Calculated properties

crystal & space group & system & method & highest spin moment of any atom [μ_B] \\
\hline
CeH3O3 & #176 & - & DFT-PBE & 0.971 \\
RbMnF5 & #26 & - & DFT (r2SCAN) & 2.800 \\
beta-CrAsO4 & - & - & PBE+U & 2.940 \\
RbCrSe2O8 & #164 & - & DFT (r2SCAN) & 2.840 \\
Na2CoMo2O8 & #2 & - & DFT (r2SCAN) & 2.680 \\
CrMnP2S6 & #5 & (001) in-plane biaxial strain of +0.5% & DFT (LDA) & 3.765 \\
Y3Mn4Si4 & #71 & - & DFT-PBE & 2.490 \\
GdLaPd4 & #216 & - & DFT (r2SCAN) & 6.837 \\